At the r2SCAN level, chalcopyrite CdGeAs$_{2}$(102) shows a surface energy of 0.59 J/m2.